r2SCAN meta-GGA predicts that Zn$_{2}$SnO$_{4}$ (P$_{4122}$) with Sb replacing 6.25% of the Zn atoms, i.e. 1.5×10²¹ Sb atoms per cm³ (ordered neutral dopants, site coordinated by 4 O, undoped-host r2SCAN lattice, point symmetry 2) (remark: not checked against measurements) has a mean nearest-neighbor distance of Sb of 2.133 Å, a shortest nearest-neighbor distance of Sb of 2.072 Å, a longest nearest-neighbor distance of Sb of 2.194 Å, a displacement of Sb from the lattice site of 0.05 Å, a mean nearest-neighbor distance of the replaced atom in the undoped host of 1.994 Å and a mean linear lattice strain if the cell were freed of 0.846 %.